Simulation summary

Within r²SCAN, FrPtIO6 (space group P312) is found to have a nearest neighbours (I–O) of 1.91 Å, a nearest neighbours (Pt–O) of 2.01 Å and a nearest neighbours (Fr–O) of 3.11 Å.
Within r2SCAN+rVV10, C8H20Br4N2Pb (space group P2_1/c) is found to have a nearest neighbours (N–H) of 1.03 Å, a nearest neighbours (H–C) of 1.09 Å, a nearest neighbours (H–Br) of 2.30 Å and a nearest neighbours (Pb–Br) of 3.00 Å.
Within r²SCAN, CePa9O20 (space group P-1) is found to have a nearest neighbours (Pa–O) of 2.32 Å and a nearest neighbours (Ce–O) of 2.45 Å.
Ir2AgGa2 (space group P4/mbm) was studied in r²SCAN, where its nearest neighbours (Ir–Ga) equals 2.53 Å and its nearest neighbours (Ir–Ag) equals 2.79 Å.
BiCrNbO6 (space group Cmm2) was studied in r2SCAN+U, where its nearest neighbours (Nb–O) equals 1.89 Å, its nearest neighbours (Cr–O) equals 1.97 Å and its nearest neighbours (Bi–O) equals 2.12 Å.
ordered Ba0.5Ca0.5MgIn (space group P-3m1) was studied in r²SCAN, where its nearest neighbours (Mg–In) equals 2.95 Å, its nearest neighbours (Ca–Mg) equals 3.32 Å and its nearest neighbours (Ba–In) equals 3.82 Å.
Within r²SCAN, VRh3Ga2 (space group P4/mmm) is found to have a nearest neighbours (Rh–Ga) of 2.58 Å and a nearest neighbours (V–Rh) of 2.67 Å.
CaAu2Ga5 (space group Immm) was studied in r²SCAN, where its nearest neighbours (Au–Ga) equals 2.55 Å and its nearest neighbours (Ca–Au) equals 3.16 Å.
Within r²SCAN, ordered PdIn0.5Ga0.5 (space group P4/mmm) is found to have a nearest neighbours (Pd–Ga) of 2.63 Å and a nearest neighbours (Pd–In) of 2.88 Å.
Within r2SCAN+rVV10, Sr2GeS4 (space group Pnma) is found to have a nearest neighbours (Ge–S) of 2.18 Å and a nearest neighbours (Sr–S) of 2.86 Å.
Within r²SCAN, PdAg2Sn4 (space group C2/m) is found to have a nearest neighbours (Pd–Sn) of 2.69 Å and a nearest neighbours (Ag–Ag) of 2.85 Å.
BaMgO2 (space group P4/nmm) was studied in r²SCAN, where its nearest neighbours (Mg–O) equals 2.03 Å and its nearest neighbours (Ba–O) equals 2.64 Å.